{"formula": "SrAu2Cd", "sg": "R-3m, #166", "xc": "HSE06", "volume [Å³/atom]": 25.4}
{"formula": "ZrGe2O6", "sg": "P-31m, #162", "xc": "WC", "volume [Å³/atom]": 10.5}